Simulation summary

We ran PBEsol+SOC on CoNiTe₂O₂ (#99) (+2.4% biaxial strain in (001), no Poisson relaxation) and found that its electronic density of states near the Fermi level (within about 0.2 eV) is 0.713 states/eV per atom, its largest on-site spin moment is 0.506 μB and its largest magnitude of the atomic orbital moment μL is 0.080 μB.
We ran WC on cubic perovskite BaNbO3 (Pm-3m) (at 10 GPa) and found that its electronic density of states near the Fermi level (within about 0.2 eV) is 0.225 states/eV per atom.
We ran DFT-HSE06 on CaCu₂Sn₂ (#12) (uniaxial strain ∥ [001]: -1.5%) and found that its electronic density of states near the Fermi level (within about 0.2 eV) is 0.288 states/eV per atom.
We ran N12 on SrZnGa (#44) and found that its electronic density of states near the Fermi level (within about 0.2 eV) is 0.496 states/eV per atom.
We ran DFT-HSE06 on NaCu₂ (#227) and found that its electronic density of states near the Fermi level (within about 0.2 eV) is 0.245 states/eV per atom, its modulus of rigidity (Hill average) is 29.67 GPa, its Young's modulus (Voigt–Reuss–Hill average) is 75.31 GPa, its elastic stiffness coefficient c11 is 89.05 GPa, its elastic stiffness coefficient c12 is 37.09 GPa and its elastic stiffness coefficient c44 is 32.41 GPa.
We ran N12 on Hg₂Ge₂Bi₃As (#5) and found that its electronic density of states near the Fermi level (within about 0.2 eV) is 0.196 states/eV per atom.
When MoRh₆Sn (#123) is calculated with DFT-PBEsol, the electronic density of states near the Fermi level (within about 0.2 eV) is 0.662 states/eV per atom, the modulus of rigidity (Hill average) is 141.3 GPa, the Young's modulus (Voigt–Reuss–Hill average) is 359.7 GPa, the elastic stiffness coefficient c11 is 459.3 GPa, the elastic stiffness coefficient c12 is 126.6 GPa and the elastic stiffness coefficient c13 is 194.0 GPa.
When BaAl₅ (#191) is calculated with LDA (VWN), the electronic density of states near the Fermi level (within about 0.2 eV) is 0.449 states/eV per atom.
We ran DFT-r2SCAN on SnN (#189) and found that its electronic density of states near the Fermi level (within about 0.2 eV) is 0.137 states/eV per atom.
When Hf₂TaSi₆ (#21) is calculated with HISS, the electronic density of states near the Fermi level (within about 0.2 eV) is 0.204 states/eV per atom.
When Mg₂LaCu₂ (#139) (in the unit cell of Mg₂LaPt₂) is calculated with HSE03, the electronic density of states near the Fermi level (within about 0.2 eV) is 0.622 states/eV per atom.
When MgY₃S (#221) is calculated with DFT-HSE06, the electronic density of states near the Fermi level (within about 0.2 eV) is 0.498 states/eV per atom, the modulus of rigidity (Hill average) is 42.37 GPa, the Young's modulus (Voigt–Reuss–Hill average) is 103.6 GPa, the elastic stiffness coefficient c11 is 147.5 GPa, the elastic stiffness coefficient c12 is 19.49 GPa and the elastic stiffness coefficient c44 is 31.95 GPa.
We ran DFT (LDA) on LaOsH6 (R-3m) (on the lattice of ThOsH6) and found that its electronic density of states near the Fermi level (within about 0.2 eV) is 0.595 states/eV per atom, its spin polarisation in the vicinity of the Fermi level is -18.64 % and its largest on-site spin moment is 0.506 μB.
When CaLaCdCu (#216) is calculated with DFT-HSE06, the electronic density of states near the Fermi level (within about 0.2 eV) is 0.613 states/eV per atom and the average electron speed at the Fermi level is 4.323 10⁵ m/s.
When Ti₃W₂V (#123) is calculated with DFT (LDA) (remark: not the ground state; doubtful), the electronic density of states near the Fermi level (within about 0.2 eV) is 1.771 states/eV per atom.
We ran DFT-r2SCAN on MgZr₂Rh (#99) (at 6 GPa) and found that its electronic density of states near the Fermi level (within about 0.2 eV) is 0.438 states/eV per atom and its average electron speed at the Fermi level is 4.376 10⁵ m/s.